CaHfSb (P4/nmm)
functional: r2SCAN+rVV10
imaginary part of the interband dielectric function at 3 eV: 11
imaginary part of the interband dielectric function at 5 eV: 8.1

tetragonal MnSn2Cl6 (No. 136)
functional: r2SCAN+U+rVV10
EFG tensor eigenvalue Vzz for Mn: 0.56 ×10²¹ V/m²
ηQ(Mn): 0.78
magnitude of the Mn quadrupole coupling constant: 4.46 MHz
highest NQR transition frequency for Mn: 1.22 MHz
EFG tensor eigenvalue Vzz for Sn: -2.27 ×10²¹ V/m²
ηQ(Sn): 0.44